Calculated properties

Ru2Al3 (#139), antisite disorder, order parameter η = 0.75 (η = 1 ordered, η = 0 random), parallel initial spins, ions fixed at their sites, isotropic average over directions | PBEsol + Kubo-Greenwood (remark: not checked against measurements; the true value may be far higher, owing to localization; relaxed without spin) | residual electrical resistivity of the up-spin subband alone (initial moments taken as spin up): 590 uOhm cm | ρ0↓ (↓ = spin antiparallel to the starting moments): 580 uOhm cm
non-crystalline Ga-Zn oxide of metal composition Ga:Zn = 1:1, O atom (neighbours Ga at 1.82 Å (which has 4 O), Ga at 1.84 Å (4 O), Zn at 2.01 Å (4 O); 2.84 Å from the defect) at an O vacancy holding one H (charge +1; as H on metal; the missing O was bonded to 2 Ga and 1 Zn; nearest metals Ga at 1.8 Å, Zn at 2.0 Å, Ga at 2.8 Å, Ga at 3.5 Å and Ga at 3.6 Å) | LAK on r2SCAN geometries (remark: such values missed their lab check; a learned potential made the glass; the sign means little, as η is near 1) | ¹⁷O quadrupolar coupling constant C_Q: -3.64 MHz | EFG asymmetry parameter η: 0.92
anion-substituted WZ Zn0.67Mg0.33O ([S] = 4.17% of anions), stress-free, single Zn32Mg16O46S2 special quasirandom structure, lowest-barrier path found without constraints for polarization reversal in 48 formula units | HSE06 on r2SCAN+rVV10 geometries | theoretical band gap (at the transition state): 3.19 eV
amorphous 2:1:3 indium-gallium-zinc oxide, O atom (bonded to 1 Ga and 2 Zn; 2.94 Å from the defect) at interstitial H (charge -1; as H on metal; nearest metals Ga at 1.6 Å, Zn at 1.9 Å, Zn at 3.1 Å, In at 3.2 Å and In at 3.3 Å) | r²SCAN (remark: not checked against measurements; a learned potential made the glass; usually not the lowest form at this charge; includes a lasting rearrangement of the glass; without the cell's charged background, about 0.2 eV higher per unit of positive charge; with the core hole its sign may differ) | ΔEB(O 1s, initial state) with respect to the pristine-film O average: 0.10 eV | O 1s BE shift (initial state only, same atom, defective minus pristine): 0.05 eV
wurtzite Al0.67Sc0.33N(0001) capacitor with short-circuited Mo(110) electrodes, 8 cation planes thick, ordered alloy with zigzag chains of the rarer cation, bcc Mo strained to fit the film, single domain, with Y in place of all the outermost cations at its top interface, polarized toward the top interface | PBEsol on r2SCAN+rVV10 geometries (remark: not checked against measurements; an interface reacted) | electron barrier shift ΔΦe at the upper interface (nonstoichiometric minus stoichiometric): 0.23 eV
Ge atom inserted into amorphous SiOCN containing 11% H, charge state +1, EF at midgap, averaged over the lowest-energy site of each cell | DD-PBE0 on r2SCAN geometries (remark: not checked against measurements; the glass is a bond-switching model) | solution energy (atomic Ge reference): -1.21 eV
8-formula-unit perovskite BaZrO3 cell containing 1 Ga in place of Zr and 1 H on interstitial sites, most favorable arrangement found, cell and ions relaxed, space group P1, referred to pseudo-cubic axes a ≤ b ≤ c | PBEsol (remark: the same calculation in r2SCAN+rVV10 missed its lab check; its symmetry isn't settled) | soft-mode frequency (E ∥ a): 110 1/cm | ω_soft (E ∥ b): 103 1/cm | soft-mode wavenumber along c: 184 1/cm | proportion of the ionic dielectric response along a arising from the soft phonon: 0.32 | soft-mode fraction of the ionic dielectric constant along b: 0.14 | soft-mode fraction of the ionic dielectric constant along c: 0.21
AB-type thermal ALD process for Ru on Ru(10-11) (A = Ru(acac)2(CO)2, B = NH3), doses: 10 Pa for 2 s then 100 Pa for 10 s, with 5 s purges, acac: acetylacetonate | a mean-field microkinetic model on rev-vdW-DF2 (worse than guessing on published processes) (remark: this model missed its lab check; the precursor already loosens a ligand as it lands; the model has no sink for the precursor's carbon, so any that stays limits growth; rests on which adsorbates are assumed to crowd each other; the precursor may go on decomposing, so the real window may end far lower; the film may be impure) | T_low of the atomic layer deposition window, scanned from 50 to 400 °C: 350 °C
monoclinic HfO2 (P21/c), F on O's site next to Zr on Hf's site, charge 0, spin 1/2, on the O site with 3 Hf at a mean 2.08 Å, about C1 symmetry, nucleus: O with 3 Hf at 2.12 to 2.25 Å and 1 Zr at 2.24 Å, 2.24 Å from the atom with the most spin | DD-PBE0 on HSE06 geometries | Fermi contact hyperfine coupling a_iso of ¹⁷O: 0.88 MHz | anisotropic ¹⁷O hyperfine coupling constant b (A∥ = a + 2b): -6.12 MHz | ¹⁷O quadrupole coupling constant: -0.52 MHz | spin-up minus spin-down electron count in the atom's Voronoi cell: 0.070 electrons
zirconium(IV) oxide (ZrO2) (#137), tetragonal polymorph, stretched along [100] under uniaxial stress | r²SCAN (remark: past the first instability in r2SCAN) | Zr-O bond length (most elongated bond of this type) under a tensile strain of 17.5%: 2.922 angstrom | Zr-O bond length (most elongated bond of this type) under a tensile strain of 20%: 3.040 angstrom | Zr-O bond length (most elongated bond of this type) under a tensile strain of 22.5%: 3.143 angstrom | Zr-O bond length (most elongated bond of this type) under a tensile strain of 25%: 3.223 angstrom | Zr-O bond length (most elongated bond of this type) under a tensile strain of 27.5%: 3.279 angstrom | Zr-O bond length (most elongated bond of this type) under a tensile strain of 30%: 3.339 angstrom
gaseous AsMe2(OtBu), name: (tert-butoxy)dimethylarsine | r2SCAN-D4//ωB97X-D3(BJ) (remark: not checked against measurements) | ionization energy without geometry relaxation: 8.23 eV | IP_ad: 7.77 eV
gallium sesquioxide (Ga2O3) (#12), cleavage on the (111) plane, beta gallium oxide type, a longest, b shortest, beta = 104 deg, two oxygen-terminated faces formed by separating atomic layers originally 1.16 Å apart | HSE06 on r2SCAN geometries (remark: not checked against measurements; a lower structure may be missing) | ideal work of separation to form two surfaces relaxed with (1×1) periodicity: 2.82 J/m²
H-covered Si(001)-2×1 with rebonded SB steps, reaction SiH3(g) + H* → SiH4(g) (abstraction by a radical) at a surface Si atom that is rebonded to a step, 4.73 nm² cell | HSE06-D3(BJ)//r2SCAN+rVV10 with a CCSD(T) cluster correction (remark: not checked against measurements) | reaction energy ΔE, separated reactants → separated products: -0.54 eV | reaction energy from separated reactants to adsorbed products, before desorption: -0.82 eV | energy required to desorb the gaseous product: 0.28 eV
rock-salt magnesium monoxide, nearest-neighbor B_Mg–Ti_Mg pair, charge 0, spin 3/2, about C1 symmetry, nucleus: B with 3 O at 1.51 to 1.54 Å and 3 Mg at 2.51 to 2.54 Å, part of the defect, 3.03 Å from the atom with the most spin | r2SCAN on HSE06 geometries (remark: a state with opposed spins is lower; the ground state is unsure; in a test radical the isotropic part was over 25% off the all-electron value) | ¹¹B Fermi contact term A_iso: 236 MHz | dipolar hyperfine coupling T of ¹¹B (A∥ = a_iso + 2T): 12.4 MHz
monoclinic Hf0.5Zr0.5O2, space group P21/c, with La on 9.38% and P on 9.38% of cation sites, relaxed lattice parameters and positions (zero stress), one Hf13Zr13La3P3O64 SQS, no configurational averaging | r2SCAN+rVV10 | ⟨Z*⟩ of La: 4.24 e | ⟨Z*⟩ of Hf: 5.16 e | ⟨Z*⟩ of Zr: 5.22 e | ⟨Z*⟩ of P: 4.03 e | ⟨Z*⟩ of O: -2.50 e
tantalum(III) nitride (TaN) (#187), cleavage through a sheet of interstitial B in the (10-10) plane, WC prototype, B coverage 2.95 nm⁻², i.e. 1 B per 4 primitive in-plane cells, charge-neutral supercell, cut through an interplanar gap of 1.70 Å, one face N-terminated and the other Ta-terminated | r²SCAN (remark: r2SCAN probably overstates the clean faces' magnetism) | maximum local magnetic moment at a rigid opening of 0.9 Å: 0.20 μ_B | maximum local magnetic moment at a rigid opening of 1.4 Å: 0.50 μ_B | maximum local magnetic moment at a rigid opening of 2.2 Å: 0.47 μ_B | maximum local magnetic moment at large rigid separation: 0.45 μ_B
dissociation of adsorbed N2O into adsorbed N2 and O on Ir(111) at an EtCp precoverage of 1.9 nm⁻², in-plane cell area 1.61 nm² | optB88-vdW//rev-vdW-DF2 (remark: the same calculation in rev-vdW-DF2 missed its lab check on clean surfaces' barriers; no saddle was found on the path) | Ea along the proposed path (from the adsorbed reactant): 0.00 eV | maximum energy along the proposed path relative to the separately adsorbed products: 1.99 eV | highest energy on the proposed pathway, relative to the vapour-phase reactant: -0.90 eV
amorphous 1:4:1 indium-gallium-zinc oxide, O atom (bonded to 3 Ga; 2.58 Å from the defect) at an O vacancy holding one H (charge +1; as H on metal; the missing O was bonded to 1 In and 3 Ga; nearest metals Ga at 1.9 Å, Ga at 2.1 Å, Ga at 2.5 Å, In at 2.5 Å and Ga at 3.2 Å) | LAK on r2SCAN geometries (remark: such values missed their lab check; a learned potential made the glass) | ¹⁷O quadrupolar coupling constant C_Q: 4.99 MHz
non-crystalline InGaZnO4 carrying 6.9 OH per nm² of surface, In atom (in ClHInO; bonded to O and Cl, and to 3 O of the surface) of the adsorbed product of the step O-InCl2* + H2O → O-InCl(OH)* + HCl (earlier: InCl3 monomer binds at O-H and loses Cl as HCl), θ = 0.86 nm⁻² | r2SCAN ΔSCF on r2SCAN+rVV10 geometries (remark: not checked against measurements; one small patch, and a learned potential made the glass; the surface is metastable, as it has a lower form; the product may have lower forms) | In 3d5/2 core-level shift with respect to In bound to 3 Cl atoms in gaseous InCl3: -3.39 eV | initial-state In 3d5/2 chemical shift referenced to In bonded to 3 Cl atoms in the free InCl3 molecule: -2.17 eV | final-state contribution to the In 3d5/2 core-level shift relative to In bonded to 3 Cl in gas-phase InCl3: -1.22 eV
SiO2/Si(001), added B atom (bonded to 3 Si at 2.00 to 2.02 Å; 1.0 Å into the Si from the interface) at a Si dangling bond (backed by three Si, a model of the Pb1 centre) with B in place of the Si (charge -1; spin moment 1 μB; 1.0 Å into the Si from the interface) in a stack | HSE06 (remark: one small model of the interface) | net charge on B from ground-state IAO population analysis: -0.83 e
CuInP2S6-type monolayer of CuBiP2S6 in its polar form, the polar form is taken with its dipole pointing up, in an applied vertical field D/ε0, positive upward, atoms held fixed, steps are vacuum above minus below, without the applied field's own drop | LDA (remark: not checked against measurements) | potential step at an applied field of -2 V/nm: -788.6 mV | potential step at an applied field of -1 V/nm: -260.6 mV | potential step at an applied field of -0.4 V/nm: 56.0 mV | potential step at an applied field of 0 V/nm: 267.1 mV | potential step at an applied field of 0.4 V/nm: 478.2 mV | potential step at an applied field of 1 V/nm: 794.9 mV
tungsten mononitride (WN) (#221), hafnium diffusing interstitially | RPBE on r2SCAN geometries (remark: not checked against measurements; a lower path may be missing) | migration barrier in all three dimensions: 6.04 eV | highest saddle-point energy along the Hf diffusion path relative to bulk Hf: 5.03 eV
non-crystalline In-Ga oxide of metal composition In:Ga = 1:1, In atom (neighbours O at 2.07, 2.09, 2.21, 2.22, 2.26 and 2.47 Å; nearest metal Ga at 2.95 Å; 3.39 Å from the defect) at an O vacancy (charge +2; the missing O was bonded to 1 In and 2 Ga; nearest metals Ga at 1.8 Å, Ga at 2.3 Å, In at 2.5 Å, In at 3.1 Å and In at 3.4 Å) | r2SCAN ΔSCF (remark: not checked against measurements; a learned potential made the glass; without the cell's charged background, about 0.2 eV higher per unit of positive charge) | In 3d chemical shift in binding energy, referenced to the average of all In sites in the defect-free film: -0.01 eV
wurtzite GaN (P63mc), Al on Ga's site next to Li on Ga's site, charge 0, spin 1, about C1 symmetry, nucleus: Ga with 4 N at 1.93 to 1.95 Å, 1.95 Å from the atom with the most spin, the higher in isotropic coupling's size of 2 such | DD-PBE0 on HSE06 geometries (remark: the isotropic part lacks core polarization) | isotropic hyperfine parameter a(⁶⁹Ga): -49.7 MHz | b(⁶⁹Ga) (axial hf term, A∥ = a + 2b): 0.85 MHz
short-circuited VN(001)/wurtzite Al0.67Sc0.33N(0001)/VN(001) capacitor, 8-cation-layer film, minority cations ordered in zigzag chains, NaCl-type VN electrodes strained to the film's lattice, monodomain, sharp interfaces | r2SCAN+rVV10 (remark: this method missed its lab check; sensitive to spin; includes any change in the interface's bonding) | ferroelectric modulation of the electron barrier height (polarisation away from minus towards the electrode): 0.81 eV | effective screening length λ: 0.037 angstrom
alpha-aluminum(III) oxide (#167), W_Al, spin state with total moment 0 μB for defect charge -3 and 1 μB for defect charge -4 | HISS (remark: one charge is never the lowest (negative U); an unsure charge correction; a lower state was found; such values missed their lab check) | reorganisation energy λ for q = -3, starting at the q = -4 equilibrium geometry: 1.83 eV
reaction Al(iPr-amd)(CH3)* → Al(iPr-amd)* + CH3* on Al/Cu-terminated θ-CuAl2(101), iPr-amd: N,N'-diisopropylacetamidinate | r2SCAN+rVV10//rev-vdW-DF2 (remark: the same calculation in rev-vdW-DF2 missed its lab check) | activation energy from the adsorbed reactant: 0.56 eV
bixbyite diindium trioxide (#206), nearest-neighbor Mg_In–Si_In pair, most stable configuration of each charge state | HSE06 (remark: not checked against measurements) | relaxation volume of the defect with charge 0: -11.9 Å^3 | minimum dE_f/dε over defect orientations for biaxial tensile strain in the (001) plane, charge state 0: 63 meV/% | largest (most positive or least negative) strain derivative of the formation energy among defect orientations, (001) biaxial tension, q = 0: 179 meV/% | strain sensitivity of the defect formation energy under [110] uniaxial tensile stress, signed minimum over orientations (q = 0): -6 meV/% | highest slope of formation energy vs. tensile strain among defect orientations, uniaxial stress along [110], charge 0: 65 meV/%
reaction Ni(CH2CHCH2)(Cp)* → Ni(cyclo[CCHCHCHCH])(CH2CHCH2)* + H* on Si-terminated NiSi2(111) precovered with 5.2 CH2CHCH2 per nm², in-plane cell area 1.15 nm² | harmonic transition-state theory on r2SCAN+rVV10//rev-vdW-DF2 (remark: the same calculation in rev-vdW-DF2 missed its lab check on clean surfaces' barriers; the layer has a lower arrangement that the search missed; the saddle has no imaginary mode on a rigid slab; the surface itself rearranges; counts from the reactant's rearranged layer; the search may have missed a lower arrangement of the layer; a lower path may have been missed; may be too fast, as any rise to the separated fragments isn't counted) | log10 of the reactive sticking probability at 300 °C, assuming no blocking by the layer: -21.8
ordered In0.25Al0.75P (#215), Y_Al, chemically ordered alloy, elemental reservoirs (Δμi = 0 for all species) | HSE06 (remark: a hybrid suits this metal reservoir poorly; not checked against measurements) | formation energy with the Fermi level at midgap: -0.31 eV | most stable charge state with the Fermi level at midgap: 0.00 e | ΔEf(q = 0) with the Fermi energy at the VBM: -0.31 eV
ordered Hf0.5Zr0.5O2 (#7), nearest-neighbor La_Hf–N_O pair, polar orthorhombic phase, Hf and Zr in alternate (001) planes, charge +1, spin 1/2, on the O site with 2 Hf and 2 Zr at a mean 2.19 Å, about C1 symmetry, nucleus: La with 7 O at 2.27 to 2.77 Å and 1 N at 2.64 Å, part of the defect, 2.64 Å from the atom with the most spin | r2SCAN on HSE06 geometries (remark: this charge is never the stable one; the isotropic part lacks core polarization) | ¹³⁹La Fermi contact hyperfine coupling: -11.9 MHz | lanthanum-139 axial hyperfine parameter b (with A∥ = a + 2b): -3.05 MHz
non-crystalline Ga-Zn oxide of metal composition Ga:Zn = 1:2, metal with the most spin at an O vacancy (charge +1) | HSE06 on r2SCAN geometries (remark: not checked against measurements; a learned potential made the glass; this method's Ga and In couplings were 30 to 70% too small in two measured radicals; the isotropic part lacks core polarization; such forms are almost never the stable ones; some sites may ionize in a larger cell) | average ⁶⁹Ga A_iso over 21 sites where that is Ga: 1775 MHz | minimum isotropic hyperfine coupling constant of ⁶⁹Ga over 21 sites where that is Ga: 799 MHz | max. A_iso(⁶⁹Ga) of 21 sites where that is Ga: 3778 MHz | 1σ scatter of the gallium-69 isotropic hyperfine interaction over 21 sites where that metal is Ga: 687 MHz | isotropic ⁶⁹Ga hyperfine coupling (mean over the 16 sites where it's bonded to 3 O): 1737 MHz